| Compound | Symmetry | Case | Functional | Remark | Result |
|---|---|---|---|---|---|
| Sb2AsS2 | C2/m | Zn substituting for S (3-fold site), 12.5% Zn | rVV10 | - | N(E) within ~0.4 eV of EF 0.141 states/eV per atom |
| Ru5Nb3Ta2 | P2/m | Hf_Ta center, substitution level 1/6 | DFT-PBEsol | - | substitutional energy -0.4 eV |
| SnPt5Sb | P4/mmm | In_Sb center, substitution level 1/4 | DFT (LDA) | - | substitutional energy -0.3 eV |
| Mo6Cr7 | R-3m | - | HSEsol | - | N(E) within ~0.4 eV of EF 0.734 states/eV per atom |
| Ta2Nb | P-3m1 | - | DFT-r2SCAN | - | N(E) within ~0.2 eV of EF 1.226 states/eV per atom; avg. Fermi velocity vF 4.039 10⁵ m/s |
| (100) InSrP surface | Pnma | 14.8 Å thick film | PET-MAD-S 1.6 (machine-learned potential) | - | E_surf 0.9 J/m2 |
| AgMoFr2Br6 | Fm-3m | Rb_Fr center, substitution level 1/8 | DFT-r2SCAN | - | substitutional energy 0.1 eV |
| Al4Zn3Ba | P4/mmm | Pb_Al center, substitution level 1/16 | optB88-vdW | doubtful: it includes the strain energy of another functional's geometry | substitutional energy 0.6 eV |
| SrBaCl4 | R-3m | - | DFT-PBEsol | - | lowest optical phonon frequency at Γ (imaginary shown as negative) 56.80 cm⁻¹; average high-frequency dielectric constant 3.038; mean long-wavelength refractive index 1.743; double refraction (ne − no) 0.001 |
| SnAuCu | F-43m | neutral Sn_Au center, 24-atom host supercell | mBEEF | - | N(E) within ~0.4 eV of EF 0.355 states/eV per atom |
| cubic CdO2 | Pa-3 | - | DFT-HSE06 | - | calculated max. energy gap near EF 3.159 eV; calculated highest occupied to lowest unoccupied eigenvalue gap 3.159 eV |
| Co4MnY | F-43m | neutral V_Y center, relative to the pure elements, supercell of 24 atoms | DFT-r2SCAN | - | energy of formation 3.0 eV |
| NbWSi2C4 | P3m1 | - | DFT-r2SCAN | - | cell length a 3.145 Å; unit-cell parameter c 11.06 Å |
| InLaSr | P6_3/mmc | neutral In_Sr center, relative to the pure elements, supercell of 36 atoms | DFT-r2SCAN | - | energy of formation -0.2 eV |
| (11-20) TlLaSSe surface | R3m | 4.3 Å thick film | rMS-RPBEl | - | EA 2.0 eV |
| Ca4Ag2BiSbS8 | C2/m | - | PET-OMAD-S (machine-learned potential) | doubtful: the cell and its end members may not have kept one structure | E_mix (ref. Ca2AgBiS4 and Ca2AgSbS4, both P2/m) 0.555 meV per atom |
| HfY2CaP4 | P2/m | Sc_Hf center, substitution level 1/4 | DFT-PBEsol | - | substitutional energy 0.1 eV |
| GaIr2Ti | I4/mmm | - | DFT-r2SCAN | - | cell length a 4.077 Å; unit-cell parameter c 6.885 Å; theoretical density 14.57 g/cm^3; nearest-neighbor distance averaged over all atoms 2.668 Å; minimum atomic pair distance r_min 2.668 Å |
| Zn5MgO6 | C2/m | neutral Mg_Zn center (site 3 of 3), relative to the pure elements, supercell of 36 atoms | TM | doubtful: it includes the strain energy of another functional's geometry | energy of formation -2.9 eV |
| Al2Nb7HfC6 | P3m1 | - | DFT-r2SCAN | - | N(E) within ~0.4 eV of EF 0.239 states/eV per atom |
| CoGe2 | - | (100) film, about 7 Å thick, with Pt for the outermost Co | DFT-PBEsol | - | N(E) within ~0.2 eV of EF 0.537 states/eV per atom |
| LuOBr (lutetium oxide bromide) | - | Te_Br center in a sheet, dopant: Te, 12.5% | HSE12s | doubtful | WF 5.7 eV |
| In2Si2O7 | Fd-3m | - | B1WC | - | calculated max. energy gap near EF 3.457 eV; calculated highest occupied to lowest unoccupied eigenvalue gap 3.457 eV |
| Sn4Ca4Sr3Ba | Pm | - | DFT-PBEsol | doubtful: the gap is so narrow that the bands may be inverted | average electron effective mass 0.17 mₑ |